DFT results

* amorphous InGaZnO4 of low density (5.24 g/cm³), O atom (bonded to 1 In, 2 Ga and 1 Zn; to 1 In, 1 Ga and 1 Zn without the defect; 3.36 Å from the defect) at an O vacancy with one H 3.1 Å away (charge -1; as H on metal; the missing O was bonded to 1 In, 2 Ga and 1 Zn; the metals nearest to the vacant site are Zn at 1.6 Å, In at 2.0 Å, Ga at 2.3 Å, In at 3.2 Å and Ga at 3.4 Å): LAK on r²SCAN geometries (remark: such values missed their lab check; a learned potential made the glass; it may ionize in a larger cell; metals trap two of the electrons, and in HSE06 such forms are almost never as stable as charge +1) C_Q(¹⁷O) -2.27 MHz
* amorphous Ga-Zn-O with Ga:Zn = 2:1, O atom (bonded to 2 Ga and 1 Zn; 3.63 Å from the defect) at an O vacancy holding one H (charge -1; as H on metal; the missing O was bonded to 2 Ga and 1 Zn; nearest metals Ga at 1.8 Å, Ga at 1.9 Å, Ga at 3.1 Å, Ga at 3.1 Å and Zn at 3.3 Å): HSE06 on r²SCAN geometries (remark: such values missed their lab check; a learned potential made the glass; metals trap two of the electrons) C_Q(¹⁷O) 5.34 MHz
* amorphous In-Zn-O with In:Zn = 1:2, O atom (bonded to 1 In and 3 Zn; 3.40 Å from the defect) at an O vacancy (charge +2; the missing O was bonded to 2 In and 2 Zn; nearest metals Zn at 2.2 Å, Zn at 2.7 Å, In at 2.8 Å, In at 3.0 Å and Zn at 3.1 Å): HSE06 on r²SCAN geometries (remark: such values missed their lab check; a learned potential made the glass) C_Q(¹⁷O) -3.17 MHz
* amorphous In-Ga-Zn oxide (In:Ga:Zn = 2:1:3), O atom (bonded to 4 Zn; 3.22 Å from the defect) at interstitial H (charge -1; as H on metal; nearest metals Zn at 1.7 Å, Zn at 1.9 Å, Zn at 2.5 Å, Zn at 2.8 Å and Zn at 3.1 Å): LAK on r²SCAN geometries (remark: such values missed their lab check; a learned potential made the glass; usually not the lowest form at this charge; includes a lasting rearrangement of the glass) C_Q(¹⁷O) 2.86 MHz